Simulation summary

Crystal & Space group & Case & Method & Remark & Result \\
\hline
rutile MgF$_2$ & P4$_2$/mnm & sulfur atom occupying a fluorine lattice site & r²SCAN with HSE06 band edges & the host's gap may be too narrow; this method missed its lab check & acceptor ionization energy (0/-1) 5.71 eV; trap depth E$_c$ − E$_t$ (0/-1) 3.76 eV \\
aqueous cleavage of the Si-O bond of Si(OH)2-O in the ring Si(OH)2O(SiH2O)4 (a cluster model of SiO2) by acid hydrolysis with H3O⁺ & - & associative attack at 1 molar etchant, with 3 more water molecules included explicitly & PBE0-D3(BJ)/SMD//B3LYP-D4 & this method missed its lab check; probably too high, as the hydronium must stay beside the bond & ΔG(separated reactants → product complex) at 25 °C 44.9 kJ mol⁻¹ \\
rutile-type TiO$_2$ with 1 Al on the Ti sublattice and 1 Cl on the O sublattice per 8-formula-unit cell & - & space group Cm, lowest-energy configuration sampled, fully relaxed at zero pressure, a ≤ b in the parent rutile frame & r²SCAN+rVV10 & not checked against measurements; undoped rutile TiO2 comes out much too soft; includes local shifts around the defects & mean Ti polar displacement ⟨u$_a$⟩ 0.084 Å; mean Ti polar displacement ⟨u$_b$⟩ 0.084 Å; average c-axis polar displacement of titanium atoms 0.056 Å \\
bare Ru(0001) surface & - & tricarbonyl(trimethylenemethane)ruthenium adsorbed on a full inhibitor layer of 1,3-dimethylimidazol-2-ylidene (bound by IMe → C5H7N2* + ½ H2; 3.8 per nm²), surface cell area 1.57 nm² & transition-state theory on r²SCAN+rVV10 & not checked against measurements; with estimated vibrations & log10(k$_{des}$/s⁻¹) for molecular desorption at 150 °C 12.4 \\
a-Si$_3$N$_4$ with 4.3 NH$_2$/nm² and 4.3 NH/nm² & - & reaction N-H* + MoO2Cl2 → N-MoO2Cl* + HCl at a full inhibitor layer of 2,2,6,6-tetramethyl-3,5-heptanedione (enol) (bound by Hthd + NH2* → C11H19O2* + NH3; 1.7 per nm²), surface cell area 1.16 nm² & rev-vdW-DF2//r²SCAN+rVV10 & not checked against measurements; its edge-sharing tetrahedra may be unusually reactive; one patch of a glass that a learned potential made; the slab has a lower form & overall reaction energy, separated reactants to separated products 1.17 eV \\
model SiOCH: methylated a-SiO$_2$, 2.8 Si-CH$_3$ nm⁻², 1.4 OH nm⁻² & - & reaction C6H15Si* + H2 → C6H16Si + H* at a full inhibitor layer of butyl(dimethylamino)dimethylsilane (bound by SiMe2(nBu)(NMe2) + H* → SiC6H15* + C2H7N; 0.7 per nm²), 1.45 nm² surface unit cell, gas-phase pressure of 10 Pa & transition-state theory on ωB97M-V//r²SCAN+rVV10 & r2SCAN+rVV10 missed its lab check on layers' densities and losses; one patch of a glass that a learned potential made; the slab may have a lower form & log10 of the net turnover frequency in s⁻¹ at 150 °C, neglecting competing reactions -29.9; log10 of the net turnover frequency in s⁻¹ at 250 °C, neglecting competing reactions -23.7; log10 of the net turnover frequency in s⁻¹ at 350 °C, neglecting competing reactions -19.5; log10 of the net turnover frequency in s⁻¹ at 450 °C, neglecting competing reactions -16.4 \\
isolated Mo adatom on Cu(111) whose top layer contains Au at a fraction of 1/4 & - & - & RPBE & not checked against measurements; the saddle is unconfirmed; the added element's arrangement is assumed & minimum activation energy for surface diffusion by hopping 0.163 eV \\
aqueous oxidation of the Si-H bond of SiH-H on an edge of a ten-atom cage cut from silicon and capped with H, as on a (100) face (a cluster model of silicon) by HO2⁻ & - & 3 additional explicit water molecules, 1 M etchant, stepwise oxidation & PBE0-D3(BJ)/SMD//B3LYP-D4 & this method missed its lab check & Gibbs free energy of the reactant complex relative to the separated reactants at 25 °C 36.0 kJ mol⁻¹; Gibbs free energy change at 25 °C from the separated reactants to transition state 1 (Si-O bond-forming step) 38.7 kJ mol⁻¹; ΔG(separated reactants → intermediate adduct) at 25 °C 15.7 kJ mol⁻¹; ΔG(TS2) vs. separated reactants (O–H formation, Si–H and O–O scission, H transfer, 25 °C) 62.1 kJ mol⁻¹; ΔG(separated reactants → product complex) at 25 °C -409.3 kJ mol⁻¹ \\